Computed values

According to HSE06, CsGaTe2 in P42/m has a calculated smallest direct gap of 2.344 eV and a hole mass (harmonic mean over directions) of 1.748 m_e.
At the HSE06 level, AgC2N3 (silver(I) dicyanamide) in Pnma shows a calculated smallest direct gap of 5.171 eV.
At the DSH level, In2S3Sb2Se3 in R3m ((0001) plane strained biaxially by -1%) shows a calculated smallest direct gap of 1.471 eV.
According to r2SCAN+rVV10, Mg2C3 (dimagnesium tricarbide) in C2/m ((100) plane strained biaxially by -1.5%) has a calculated smallest direct gap of 2.960 eV.
According to r2SCAN, Br5ClPb2Sr in Cm (constrained to the CaPb2Br5Cl lattice) has a calculated smallest direct gap of 3.863 eV.
At the HSEsol level, ZnTiO3 (zinc metatitanate) in P-1 shows a calculated smallest direct gap of 4.940 eV. Measurements on ZnTiO3 (R-3) find a band gap of 3.1 eV.
At the DD-r2SCANH+SOC level, FHgO2Sb in P21/m shows a calculated smallest direct gap of 2.646 eV.
According to r2SCAN, Al2SSe3Tl2 in P3m1 has a calculated smallest direct gap of 1.604 eV.
According to DD-RSH-CAM, wurtzite-derived Mg2N3P ((100) plane strained biaxially by -1%) has a calculated smallest direct gap of 7.005 eV.
At the r2SCAN+rVV10 level, Se3TeZn4 in Pmm2 (under +5.4% shear between [100] and [001]) shows a calculated smallest direct gap of 1.535 eV.
According to mTASK, Zn2SiO4 in I-42d (at 3 GPa) has a calculated smallest direct gap of 5.000 eV. Measurements on Zn2SiO4 (willemite, R-3) at ambient pressure find a band gap of 5.4 eV.
According to LDA, In3GaTeS3 in Pm (+1.5% biaxial strain in the (001) plane, other dimensions held) (remark: doubtful: it relaxed to a cell whose proportions differ from the given one's by over 8%) has a calculated smallest direct gap of 1.155 eV.
According to PBEsol0, Cu2GeSe3TeZn in Cm has a calculated smallest direct gap of 1.180 eV.
At the HISS+SOC level, BGa4Sb5 in Imm2 (constrained to the Al4BSb5 lattice) shows a calculated smallest direct gap of 0.689 eV.
According to optB88-vdW, Sr2CdBi2 in Cmc21 (remark: doubtful: the gap is so narrow that the bands may be crossed or inverted) has a calculated smallest direct gap of 0.084 eV.
According to PBEsol, C8Si7Sn in P-4m2 has a calculated smallest direct gap of 0.959 eV.